Simulation summary

- (001)-oriented polar orthorhombic HfO2 film (space group Pca2_1) between two short-circuited IrAl(110) electrodes, 8 cation planes thick, CsCl-type IrAl strained to fit the film, abrupt single-domain model, polarization counted from cubic fluorite, polarized from bottom to top, with one O moved from the film's outermost layer into the electrode at the top interface, one per 79 Å², neutral cell: PBEsol with a finer k-mesh on r2SCAN+rVV10 geometries (remark: the same calculation in r2SCAN+rVV10 missed its lab check) E(O moved into electrode) − E(O on its original site) 3.62 eV